Computed values

DFT (r2SCAN) predicts that cubic perovskite TlNiF₃ has a mean atomic volume of 13.6 Å³/atom.
WC gives monoclinic MnAu₆Cd (space group C2/m) a calculated energy band gap of 0.00 eV.